At the HSE level, orthorhombic Hf4TiC2N3 (space group Immm) shows a density of states within about 0.4 eV of the Fermi level of 0.254 states/eV per atom. At the r²SCAN level, orthorhombic Mo8Co5Ir3 (space group Fmm2) shows a volume of 13.5 Å³/atom.